r²SCAN+rVV10 predicts that an S atom (bonded to 2 Ru and Al of the surface) of adsorbed atomic S on clean RuAl(110) (1.00 nm⁻² coverage) has a distance from adsorbate S to the bonded surface Ru atom of 2.26 angstrom, a distance from adsorbate S to the bonded surface Al atom of 2.40 angstrom and a Δz above the uppermost heavy atom of the adsorbate-free surface of 1.7 angstrom.